Calculated properties

| Formula | System | Functional | Remark | Most-stable-site segregation energy, bulk CoSi$_2$ same-site reference, negative when bound [eV] |
|---|---|---|---|---|
| interstitial C at the Σ5 (310)[001] symmetric tilt grain boundary in fluorite CoSi2 | 1.12 solute atoms per nm² | r2SCAN | not checked against measurements; a lower structure may exist | -1.33 |